Calculated properties

Task: estimate the r²SCAN+rVV10 result for a shorted capacitor of tetragonal (P4mm) BaTiO3 (001) on SrO-ended SrRuO3(001) and under SrO-ended SrVO3(001) (17 cation planes thick, ending in TiO2, cubic perovskite SrRuO3 and cubic perovskite SrVO3 strained to fit the film, abrupt single-domain model, polarized away from the top interface, reached by spontaneous reversal from the opposite polarity, at the interface that the polarization points away from) (remark: not checked against measurements).
Answer: 2D density of Ti(film)···Sr(electrode) close contacts 25.4 per nm², minimum distance between Ti in the film and Sr in the electrode 3.41 Å, average contact length d_avg from titanium in the film to strontium in the electrode 3.41 Å, 2D density of Ba(film)···Sr(electrode) close contacts 6.4 per nm², minimum distance between Ba in the film and Sr in the electrode 3.92 Å and average contact length d_avg from barium in the film to strontium in the electrode 3.92 Å